First-principles data

Q: What does HISS give for the Zr_Hf-La_Hf associate in monoclinic hafnium oxide (P21/c) (total spin moment of 2 μB in the +1 charge state and 1 μB in the 0 charge state) (remark: the host also self-traps holes; such values missed their lab check)?
A: The vertical photoionisation energy for hole release from charge state +1 is 2.18 eV.